First-principles data

rhombohedral InAlAsBi (space group R3m); SevenNet-l3i5 (machine-learned potential); lowest Γ-point phonon frequency excluding acoustic modes (imaginary reported as negative) 33.72 cm⁻¹
hexagonal TiAl (space group P-6m2), +2% biaxial strain in the (0001) plane, other dimensions held; EAM (force field); lowest Γ-point phonon frequency excluding acoustic modes (imaginary reported as negative) 165.7 cm⁻¹
trigonal Rb4Au6S5 (space group P31m); PET-OMat-S (machine-learned potential); lowest Γ-point phonon frequency excluding acoustic modes (imaginary reported as negative) 22.01 cm⁻¹
orthorhombic Ga (space group Cmce), at 2 GPa; PET-OMat-S (machine-learned potential); lowest Γ-point phonon frequency excluding acoustic modes (imaginary reported as negative) 68.37 cm⁻¹
rhombohedral TiMo2Si2C5 (space group R3m); SevenNet-0 (machine-learned potential); lowest Γ-point phonon frequency excluding acoustic modes (imaginary reported as negative) 42.46 cm⁻¹
TiWRu2 (space group P4/mmm); PET-OMat-S (machine-learned potential); lowest Γ-point phonon frequency excluding acoustic modes (imaginary reported as negative) 127.9 cm⁻¹
trigonal HfSSe (space group P3m1); DFT-LDA; lowest Γ-point phonon frequency excluding acoustic modes (imaginary reported as negative) 109.6 cm⁻¹
trigonal AuInTe2 (space group P3m1); PET-OMat-S (machine-learned potential); lowest Γ-point phonon frequency excluding acoustic modes (imaginary reported as negative) 21.72 cm⁻¹